Calculated properties

1. gas-phase formation of Al(CH3O)(CH3)Cl and CH4 from Al(CH3)2Cl and CH3OH by protonolysis: PW6B95-D3(BJ)//ωB97X-D3(BJ) heat of reaction ΔH at 298 K -141.8 kJ mol⁻¹
2. gas-phase reaction SiMe3(NHSiMe3) + H2O → SiMe3(OH) + SiMe3(NH2): r2SCAN-D4//PBE0-D3(BJ) (remark: not checked against measurements) heat of reaction at 298 K (ΔH, negative if exothermic) -33.0 kJ mol⁻¹
3. gas-phase reaction TeH(vinyl) → TeH2 + C2H2: CCSD(T)//PBE0-D3(BJ) (remark: not checked against measurements) heat of reaction at 298 K (ΔH, negative if exothermic) 133.8 kJ mol⁻¹
4. gas-phase reaction SiMe3(NMe2) + NH3 → SiMe3(NH2) + HNMe2: PBE0-D3(BJ) (remark: not checked against measurements) heat of reaction at 298 K (ΔH, negative if exothermic) 1.1 kJ mol⁻¹, entropy change of the reaction at 298 K and 1 bar 24 J/(mol K)